Computed values

crystal & case & theory & remark & core-level Co 2p3/2 binding-energy shift (relative to the substrate's own line) [eV] \\
\hline
clean Si-Co-Si trilayer-terminated CoSi2(111) & surface Co atom (bonded to 7 Si, and to Al of the adsorbate; 0.6 Å below the adsorbate-free surface's top heavy atom) beside intact adsorbed AlMe2Cl, coverage = 0.91/nm2 & RPBE ΔSCF on r2SCAN+rVV10 geometries & its lab check passed, but had no case like this; at best metastable, as a reacted form is lower & -0.01 \\
adsorbate-free Co (0001) facet & surface Co atom (bonded to 2 H and 9 Co; 0.1 Å above the adsorbate-free surface's top heavy atom) beside reacted AsH3 (split into As (on Co) and 3 × H (on Co)), coverage = 1.19/nm2 & PBEsol ΔSCF on r2SCAN+rVV10 geometries & its lab check passed, but had no case like this; other products may be lower; about the mean of a spin-split line & -0.12 \\